Simulation summary

The reaction [C5H13O2Si]* + Ru(chd)(CO)3 → [C5H13O2Si]Ru(chd)(CO)2* + CO (Ru(chd)(CO)3 = tricarbonyl(1,3-cyclohexadiene)ruthenium) at a full inhibitor layer of trimethoxy(propyl)silane (bound by Si(nPr)(OMe)3 + H* → SiC5H13O2* + CH4O; 2.8 per nm²), less one molecule per cell, on amorphous SiO$_2$ surface with an OH density of 4.1 nm⁻² (1.45 nm² cell) was studied in optB88-vdW//r2SCAN+rVV10 (remark: not checked against measurements; one patch of a glass that a learned potential made; the separated products may be too high; the slab has a lower form), where its reaction energy including product desorption, relative to the separated reactants equals 0.74 eV. The reaction MoCl5 → MoCl4* + Cl* at a full inhibitor layer of acetic acid (bound by AcOH → C2H3O* + O* + ½ H2; 3.9 per nm²) on clean Mo(110) surface (1.54 nm² cell) was studied in r2SCAN+rVV10 (remark: not checked against measurements), where its reaction energy from the separated reactants to the adsorbed products equals -3.36 eV. Within r2SCAN+rVV10, the reaction toluidine → C7H8N* + H* (by N-H scission; toluidine = p-toluidine) on clean W(110) surface (1.13 nm² cell) (remark: not checked against measurements) is found to have an E(adsorbed products) − E(separated reactants), with the surface annealed of -4.07 eV. The reaction O-H* + Ru(EtCp)2 → O-Ru(EtCp)* + EtCpH (Ru(EtCp)2 = bis(ethylcyclopentadienyl)ruthenium) at a full inhibitor layer of acetylacetone (enol) (bound by Hacac + OH* → C5H7O2* + H2O; 3.3 per nm²), less one molecule per cell, on amorphous HfO$_2$ surface with an OH density of 6.7 nm⁻² (1.19 nm² cell) was studied in r2SCAN+rVV10 (remark: not checked against measurements; one patch of a glass that a learned potential made), where its reaction energy from the separated reactants to the adsorbed products equals 1.64 eV. The etch step *RuF4 + *F → RuF5(g) (the Ru is an adatom, and takes F from the terrace) on Ru(0001) with 1.0 F per nm² on its terrace (1.01 nm² cell) was studied in RPBE//r2SCAN+rVV10 (remark: not checked against measurements; its electronic state is in doubt), where its reaction energy to the most stable adsorbed product state found equals 0.22 eV. Within RPBE//rev-vdW-DF2, the reaction Mo((CH3)3CN)2(N(CH3)2)(NH)* → Mo((CH3)3CN)2(HN(CH3)2)N* on Mo/N-terminated β-Mo2N(001) (remark: this method puts whole depositions too far uphill; the program warned about an electronic state) is found to have a Δ$_r$E for separately adsorbed species of 0.90 eV. Within rev-vdW-DF2, the reaction AlClF(a) → AlCl(a) + F(a) on Al-terminated γ-TiAl(110) (remark: this method puts whole depositions too far uphill) is found to have a Δ$_r$E for separately adsorbed species of 0.37 eV. the conversion of H$_2$O* and O* into 2 OH* on NiAl(110) terminated by both aluminum and nickel was studied in RPBE//rev-vdW-DF2 (remark: not checked against measurements), where its Δ$_r$E for separately adsorbed species equals 0.04 eV. Within HSE06-D3(BJ)//r2SCAN+rVV10, the reaction MoCl5 → MoCl4* + Cl* at a full inhibitor layer of butanethiol (bound by BuSH + OH* → C4H9S* + H2O; 4.1 per nm²), less one molecule per cell, on amorphous MoO$_3$ with an OH density of 4.1 nm⁻², as a model of native Mo oxide (1.46 nm² cell) (remark: not checked against measurements; a product has no bond to the surface, and might desorb; a surface atom is drawn up, over an unknown barrier; its electronic state is in doubt; may be too low, as electrons probably enter the slab's coarsely sampled conduction band; one patch of a glass that a learned potential made) is found to have a reaction energy from the separated reactants to the adsorbed products of -1.26 eV. the surface reaction Hf(NH$_3$)Cl$_4$(ads) → Hf(HCl)(NH$_2$)Cl$_3$(ads) on HfN(100) with Hf/N termination was studied in RPBE//rev-vdW-DF2 (remark: this method puts whole depositions too far uphill; the program warned about an electronic state), where its Δ$_r$E for separately adsorbed species equals 1.54 eV. CH$_3$CH* decomposition to CH$_3$C* + H* on the Si termination of C49-TiSi$_2$(021) in the a < c < b cell setting was studied in r2SCAN+rVV10//rev-vdW-DF2 (remark: not checked against measurements), where its Δ$_r$E for separately adsorbed species equals -0.39 eV. The reaction C6H4N3* + H* → benzotriazole at a full inhibitor layer of benzotriazole (bound by benzotriazole + NH2* → C6H4N3* + NH3; 3.4 per nm²) on amorphous Si$_3$N$_4$ with 4.3 NH$_2$ and 4.3 NH per 100 Å² of surface (1.16 nm² cell) was studied in optB88-vdW//r2SCAN+rVV10 (remark: r2SCAN+rVV10 missed its lab check on layers' densities and losses; its edge-sharing tetrahedra may be unusually reactive; one patch of a glass that a learned potential made; the slab has a lower form), where its energy change of reaction, with the products still adsorbed equals 3.20 eV, its energy of reaction to the separated products equals 3.74 eV and its E$_{des}$ of the gaseous product equals 0.54 eV. Within r2SCAN+rVV10//rev-vdW-DF2, the dissociation of adsorbed CHNH$_2$ into adsorbed NH$_2$ and CH on the Al-terminated RuAl(100) surface (remark: not checked against measurements) is found to have a Δ$_r$E for separately adsorbed species of -0.67 eV. The reaction O-H* + HfCp2Me2 → O-Hf(C5H5)Me2* + CpH (HfCp2Me2 = bis(cyclopentadienyl)dimethylhafnium) on amorphous TiO$_2$ surface with an OH density of 4.1 nm⁻² (1.46 nm² cell) was studied in HSE06-D3(BJ)//r2SCAN+rVV10 (remark: not checked against measurements; one patch of a glass that a learned potential made), where its reaction energy from the separated reactants to the adsorbed products equals -1.63 eV, its reaction energy including product desorption, relative to the separated reactants equals -0.84 eV, its reaction energy including product desorption, relative to the separated reactants, with the surface annealed equals -0.95 eV and its E$_{des}$ of the gaseous product equals 0.79 eV. Within r2SCAN+rVV10//rev-vdW-DF2, the dissociation of CH$_2$NH* into CHNH* and H* on Si-terminated hexagonal MoSi$_2$(10$\bar{1}$1) (remark: not checked against measurements) is found to have a Δ$_r$E for separately adsorbed species of -0.06 eV. The reaction N-H* + Hf(NEtMe)4 → N-Hf(NEtMe)3* + HNEtMe (Hf(NEtMe)4 = tetrakis(ethylmethylamido)hafnium) on AlN(0001) with a mixed 3:1 NH$_2$:NH$_3$ termination, one group on every top Al atom (1.00 nm² cell) was studied in optB88-vdW//r2SCAN+rVV10 (remark: not checked against measurements; the polar slab has an unscreened field), where its reaction energy from the separated reactants to the adsorbed products equals -0.39 eV, its reaction energy including product desorption, relative to the separated reactants equals 0.10 eV, its reaction energy including product desorption, relative to the separated reactants, with the surface annealed equals -1.39 eV and its E$_{des}$ of the gaseous product equals 0.49 eV.